Calculated properties

DFT-HSE06 predicts that near-interface Si dangling bond (back bonds: 2 N, 1 O) in Si<sub>2</sub>N<sub>2</sub>O on Si(001) (3.5 Å into the amorphous Si2N2O from interface 1, total charge 0, reaction: Si• + H2 → Si-H + H) (remark: one path at one site in one model; not checked against measurements) has a forward barrier of 0.24 eV, a reverse barrier of 0.08 eV and a reaction energy (final less initial state) of 0.15 eV.
DFT-r2SCAN predicts that an O vacancy near the SiO<sub>2</sub>/strained-Si<sub>0.5</sub>Ge<sub>0.5</sub>(001) interface, strain set by Si (0.9 Å into the Si0.5Ge0.5 from interface 1, total charge +1, reaction: Si-H-Si → Si-Si + H on a nearby anion) (remark: one path at one site in one model; not checked against measurements) has a forward barrier of 1.83 eV, a reverse barrier of 0.92 eV and a reaction energy (final less initial state) of 0.92 eV.
HISS gives a regular silicon–oxygen bond near the interface of amorphous SiO<sub>2</sub> deposited on amorphous InGaZnO<sub>4</sub> (model 2) (2.1 Å into the amorphous SiO2 from interface 1, total charge 0, reaction: Si-O + NH3 → Si-NH2 + H-O) (remark: one path at one site in one model; may include a change elsewhere in the stack; not checked against measurements) a forward barrier of 1.96 eV, a reverse barrier of 1.28 eV and a reaction energy (final less initial state) of 0.68 eV.
r2SCAN+rVV10 gives a silicon dangling bond back-bonded to three oxygen atoms near the interface of SiO<sub>2</sub> with Si(111) (4.8 Å into the amorphous SiO2 from interface 2, total charge 0, reaction: Si• + H2 → Si-H + H) (remark: one path at one site in one model; the same calculation in HSE06 missed its lab check) a forward barrier of 0.35 eV, a reverse barrier of 0.16 eV and a reaction energy (final less initial state) of 0.19 eV.
HISS gives a silicon dangling bond with three silicon back bonds near the interface of HfO<sub>2</sub> on SiO<sub>2</sub>/Si(001) (0.6 Å into the Si from interface 4, the lower (001) face of Si against SiO2, total charge 0, reaction: Si• + HF → Si-F + H) (remark: one path at one site in one model; the released atom ends up bonded, not free; the reactants have a lower arrangement; not checked against measurements) a forward barrier of 1.57 eV and a reaction energy (final less initial state) of 0.08 eV.
RPBE gives near-interface Si dangling bond (back bonds: 2 N, 1 O) in Si<sub>4</sub>O<sub>5</sub>N<sub>2</sub> on Si(001) (4.1 Å into the amorphous Si4O5N2 from interface 1, total charge 0, reaction: Si-H + H2O → Si-OH + H2) (remark: one path at one site in one model; an end point may not be fully relaxed; more than one step, with one saddle converged; no saddle lies above both ends; not checked against measurements) a forward barrier of 0.00 eV and a reverse barrier of 2.10 eV.
RPBE gives a C dangling bond (backed by three Si) near the interface of SiO2 on the polar faces of 4H-SiC (model 4) (0.8 Å into the 4H-SiC from interface 2, the C face, (000-1), of 4H-SiC against SiO2, total charge 0, reaction: C• + H2 → C-H + H) (remark: one path at one site in one model; the same calculation in HSE06 missed its lab check) a forward barrier of 0.59 eV, a reverse barrier of 0.43 eV and a reaction energy (final less initial state) of 0.15 eV.
HISS predicts that Si_2O≡Si dangling bond near the Si(001)/HfO<sub>2</sub> interface (0.6 Å into the Si from interface 2, the lower (001) face of Si against HfO2, total charge +1, reaction: Si-H + H in a bond of the channel → bare Si + H2) (remark: one path at one site in one model; the same calculation in HSE06 missed its lab check) has a forward barrier of 1.26 eV, a reverse barrier of 0.82 eV and a reaction energy (final less initial state) of 0.44 eV.
HISS gives ordinary oxygen site in the vicinity of the interface of amorphous Al<sub>2</sub>O<sub>3</sub> on amorphous InGaZn<sub>4</sub>O<sub>7</sub> (1.4 Å into the amorphous InGaZn4O7 from interface 2, total charge +1, reaction: O-H → H on another O, sought towards the channel's middle) (remark: one path at one site in one model; not checked against measurements) a forward barrier of 0.24 eV, a reverse barrier of 0.70 eV and a reaction energy (final less initial state) of -0.46 eV.
DFT-HSE06 gives ordinary oxygen site in the vicinity of the interface of amorphous HfO<sub>2</sub> on amorphous InGaZnO<sub>4</sub> (0.7 Å into the amorphous InGaZnO4 from interface 1, total charge +1, reaction: O-H → H on another O, sought towards the channel's middle) (remark: one path at one site in one model; not checked against measurements) a forward barrier of 0.71 eV, a reverse barrier of 0.73 eV and a reaction energy (final less initial state) of -0.02 eV.
DFT-r2SCAN predicts that near-interfacial V_O in an amorphous HfO<sub>2</sub>/SiO<sub>2</sub> bilayer, both layers amorphous (5.4 Å into the amorphous SiO2 from interface 1, total charge 0, reaction: Si-Si + H2 → Si-H + H-Si) (remark: one path at one site in one model; not checked against measurements) has a forward barrier of 3.29 eV.
HISS predicts that near-interfacial V_O in an amorphous Al<sub>2</sub>O<sub>3</sub>/InGa<sub>3</sub>Zn<sub>2</sub>O<sub>8</sub> bilayer, both layers amorphous (0.4 Å into the amorphous Al2O3 from interface 2, total charge +1, reaction: H in the O vacancy → the vacancy + H on a nearby anion) (remark: one path at one site in one model; not checked against measurements) has a forward barrier of 1.87 eV.
r2SCAN+rVV10 gives a regular In-O bond near the interface of amorphous Al2O3 on amorphous InGaZnO4 (2.0 Å into the amorphous InGaZnO4 from interface 1, total charge 0, reaction: In-O + NH3 → In-NH2 + H-O) (remark: one path at one site in one model; the bonds that change differ from those named; an end point may not be fully relaxed; more than one step, with one saddle converged; not checked against measurements) a forward barrier of 1.01 eV.
DFT-HSE06 gives a regular O atom near the interface of amorphous Al2O3 on amorphous In3GaZn2O8 (6.7 Å into the amorphous In3GaZn2O8 from interface 2, total charge +1, reaction: O-H → H on another O, sought towards the channel's middle) (remark: one path at one site in one model; not checked against measurements) a forward barrier of 0.18 eV, a reverse barrier of 0.23 eV and a reaction energy (final less initial state) of -0.05 eV.
HISS gives an O vacancy near the interface of amorphous Al2O3 on bixbyite In2O3(001) (1.2 Å into the amorphous Al2O3 from interface 1, total charge +2, reaction: H in the O vacancy + H on a nearby anion → the vacancy + H2) (remark: one path at one site in one model; the reactants have a lower arrangement; not checked against measurements) a forward barrier of 0.82 eV and a reaction energy (final less initial state) of 0.27 eV.
RPBE predicts that a Ge DB (Ge_2Si back-bonded) near SiO<sub>2</sub>/relaxed Si<sub>0.25</sub>Ge<sub>0.75</sub>(001) (0.5 Å into the Si0.25Ge0.75 from interface 2, total charge 0, reaction: Ge• + H2O → Ge-OH + H) (remark: one path at one site in one model; the released atom ends up bonded, not free; not checked against measurements) has a forward barrier of 1.31 eV, a reverse barrier of 0.63 eV and a reaction energy (final less initial state) of 0.67 eV.